First-principles data

r2SCAN shifted to the HSE06 gap predicts that At1 Mn1 O6 Rb1 (P312, no. 149) has an ordinary-ray index of refraction at a wavelength of 589 nm of 2.30 and a c-axis refractive index at 589 nm of 1.95.
r2SCAN shifted to the HSE06 gap predicts that Sc2(SO3)3 (P63/m) has an ordinary-ray index of refraction at a wavelength of 589 nm of 1.71 and a c-axis refractive index at 589 nm of 1.79.
r2SCAN+rVV10 shifted to the HSE06 gap gives Na2 Sb1 Te4 Y1 (P2/m, no. 10) a RI at 589 nm (close to the ab-plane normal) of 3.66, a refractive index at 589 nm in a direction 4° from the a axis of 4.92 and a refractive index n_b at 589 nm of 5.10.
r2SCAN shifted to the HSE06 gap predicts that Bi1 Er2 Li3 S6 (C2/m, no. 12) has an index of refraction at 589 nm for light polarized perpendicular to the ab-plane of 2.58, a RI at 589 nm (along a) of 2.72 and a refractive index n_b at 589 nm of 2.72.
r2SCAN shifted to the HSE06 gap with spin–orbit coupling gives Cu2 Sn1 Te2 (C2/c, no. 15) a refractive index at 589 nm at 20° to the c axis of 3.09, a refractive index at 589 nm in a direction 19° from the a axis of 3.49 and a refractive index n_b at 589 nm of 4.99.
r2SCAN+rVV10 shifted to the HSE06 gap predicts that Br6 Ca3 Cl2 Pb1 (C2/m, no. 12) has a refractive index at 589 nm at 24° to the c axis of 1.90, a refractive index at 589 nm in a direction 20° from the a axis of 1.95 and a refractive index n_b at 589 nm of 1.95.
r2SCAN+rVV10 shifted to the HSE06 gap gives As1 Ca1 K1 (P4/nmm, no. 129) an ordinary-ray index of refraction at a wavelength of 589 nm of 2.71 and a c-axis refractive index at 589 nm of 2.65.
r2SCAN shifted to the HSE06 gap predicts that RbNaRuO3 (C2/c) has a RI at 589 nm (along a) of 1.93, a refractive index n_b at 589 nm of 2.20 and an index of refraction at 589 nm for light polarized perpendicular to the ab-plane of 2.50.
r2SCAN+rVV10 shifted to the HSE06 gap gives Au1 I6 Tl1 (P-1, no. 2) a refractive index at 589 nm at 19° to the c axis of 2.86, a refractive index at 589 nm in a direction 46° from the a axis of 3.45 and a n (λ = 589 nm, E at 37° to b) of 4.44.
r2SCAN shifted to the HSE06 gap gives Rb4P2O7 (P63/mmc) an ordinary-ray index of refraction at a wavelength of 589 nm of 1.54 and a c-axis refractive index at 589 nm of 1.53.
r2SCAN shifted to the HSE06 gap predicts that K1 S4 Si1 Yb1 (P21, no. 4) has a RI at 589 nm (close to the ab-plane normal) of 2.43, a n (λ = 589 nm, E at 11° to b) of 2.86 and a refractive index at 589 nm in a direction 13° from the a axis of 2.99.
r2SCAN+rVV10 shifted to the HSE06 gap gives At1 Cl4 Tl1 (Fddd, no. 70) a RI at 589 nm (along a) of 2.34, a refractive index n_b at 589 nm of 1.81 and a c-axis refractive index at 589 nm of 2.37.